Computed values

Formula; Space group; Case; Method; Remark; Result
MoO(acac)2(OH) adsorbed on Mo(110); -; acac: acetylacetonate; optB88-vdW//rev-vdW-DF2; "the same calculation in rev-vdW-DF2 missed its lab check; some starts fell apart, so it may be short-lived"; formation energy (against Mo(s), CH4(g), H2O(g) and H2(g)) 3.45 eV
AlH on Ru(0001); -; -; RPBE//rev-vdW-DF2; the same calculation in rev-vdW-DF2 missed its lab check; formation energy (against Al(s) and H2(g)) -0.81 eV
F on O's site in amorphous InGaZnO4 of low density (5.53 g/cm³); -; mean over sites, Fermi level at the conduction band minimum, against ½F2 and ½O2; r2SCAN; "a learned potential made the glass; not checked against measurements; some of its traps are shallow in r2SCAN, and may ionise in a larger cell"; formation energy (charge -1) 0.33 eV
molecular N2 trapped interstitially in an amorphous In/Ga/Zn oxide, In:Ga:Zn = 10:1:1; -; relative to N2 gas with EF at the conduction band minimum, for a void-adjacent site whose q = 0 configuration is molecular N2 with neither N metal-bound; HSE06 (relaxed in HSE06); "a learned potential made the glass; not checked against measurements; without dispersion; one site in one model"; formation energy (charge 0) 1.50 eV
H_i near the HfO2/SiO2/Si0.75Ge0.25(001) interface (Si0.75Ge0.25 strained to Si); -; 6.6 Å into the Si0.75Ge0.25 from interface 4, the lower (001) face of Si0.75Ge0.25 against SiO2, bonded to 2 Si at charge +1, bonded to 1 Si at charge -1, Fermi level at the VBM of Si0.75Ge0.25, against H2 molecules; HISS; "one site in one model; not checked against measurements"; "formation energy (charge +1) 0.93 eV; formation energy (charge 0) 1.85 eV; formation energy (charge -1) 2.42 eV"
ZrBr2 adsorbed on Si-terminated ZrSi2(021) (axes c < a < b); -; -; RPBE//rev-vdW-DF2; the same calculation in rev-vdW-DF2 missed its lab check; formation energy (against Zr(s), HBr(g) and H2(g)) -3.92 eV
SiH2Cl adsorbed on Si-terminated CoSi2(111) precovered with 5.4 SiCl per nm²; -; 1.12 nm² cell; r2SCAN+rVV10//rev-vdW-DF2; the same calculation in rev-vdW-DF2 missed its lab check on clean surfaces; "formation energy (against SiH4(g), HCl(g) and H2(g)) -1.80 eV; change in adsorption energy from the clean surface (positive if weaker) 0.09 eV"
OH adsorbed on Si-terminated tetragonal WSi2(112); -; -; r2SCAN+rVV10//rev-vdW-DF2; the same calculation in rev-vdW-DF2 missed its lab check; formation energy (against H2O(g) and H2(g)) -1.54 eV
cyclo[CCH2CH2CHCHCHCH2CH] on Al-terminated θ-CuAl2(001); -; -; optB88-vdW//rev-vdW-DF2; the same calculation in rev-vdW-DF2 missed its lab check; formation energy (against CH4(g) and H2(g)) 7.33 eV
chlorine substituting for oxygen in amorphous indium gallium zinc oxide (In:Ga:Zn = 4:2:3); -; O site, originally CN = 3 with r(O–In) = 2.05, 2.10, 2.11 Å, EC − EF = 0, w.r.t. ½Cl2 and ½O2; r2SCAN; "a learned potential made the glass; not checked against measurements; one site in one model; in a larger cell the conduction band may take its electrons; includes a lasting rearrangement of the glass"; formation energy (charge -1) 3.36 eV
Cl on O's site in amorphous Ga-Zn oxide (Ga:Zn = 1:5); -; at an O site originally bonded to Zn at 1.82 Å, Zn at 2.05 Å, Zn at 2.12 Å, Zn at 2.18 Å, Fermi level at the conduction band minimum, against ½Cl2 and ½O2; HSE06; "a learned potential made the glass; not checked against measurements; one site in one model"; formation energy (charge +1) 1.27 eV
cyclo[CH2CH2CH2CH2CH] adsorbed on Mo/N-terminated β-Mo2N(001); -; -; r2SCAN+rVV10//rev-vdW-DF2; the same calculation in rev-vdW-DF2 missed its lab check; formation energy (against CH4(g) and H2(g)) 3.40 eV
O vacancy near the interface of HfO2/SiO2 on Si(001); -; 0.5 Å into the amorphous SiO2 from interface 2, the first interface of SiO2 with HfO2, at a site bonded to 2 Hf + 1 Si, Fermi level at the VBM of Si, against O2 molecules; HSE06; "one site in one model; not checked against measurements"; formation energy (charge 0) 5.56 eV
orthorhombic NiSi (nickel monosilicide); #62; V_Ni^{0}, chemical potentials bounded by the elemental phases or spontaneous vacancy formation, competing compounds not considered; r2SCAN; not checked against measurements; "formation energy (Ni-rich) 2.06 eV; formation energy (Si-rich) 1.11 eV"
BOC(CF3)(CHC(CF3)(O)) on the (111) surface of iridium; -; -; RPBE//rev-vdW-DF2; the same calculation in rev-vdW-DF2 missed its lab check; formation energy (against BH3(g), H2O(g), CH4(g), HF(g) and H2(g)) 10.05 eV
Ni(cyclo[CCHCHCHCH])Cp adsorbed on Si-terminated NiSi2(111); -; -; r2SCAN+rVV10//rev-vdW-DF2; the same calculation in rev-vdW-DF2 missed its lab check; formation energy (against Ni(s), CH4(g) and H2(g)) 12.36 eV